Computed values

According to harmonic transition-state theory on r²SCAN+rVV10//rev-vdW-DF2, the reaction NH3* → NH2* + H* on Mo(321) precovered with 3.0 (CH3)3CN per nm² (1.67 nm² cell) (remark: the same calculation in rev-vdW-DF2 missed its lab check on clean surfaces' barriers; the layer has a lower arrangement that the search missed; counts from the reactant's rearranged layer; the top may be too high, as its layer is in a higher form than the reactant's; the search may have missed a lower arrangement of the layer) has a log10 of the reverse rate coefficient in s⁻¹ per surface site at 300 °C, for unit coverages of the reacting species of -6.1.

According to harmonic transition-state theory on rev-vdW-DF2, the reaction Ru(EtCp)2* → Ru(cyclo[C(CHCH3)CHCHCHCH])(EtCp)* + H* on Ru(0001) (remark: this method missed its lab check on barriers; an adsorbate's ring lies on the surface, and has nearly left its metal) has a log10 of the reverse rate coefficient in s⁻¹ per surface site at 300 °C, for unit coverages of the reacting species of -7.9.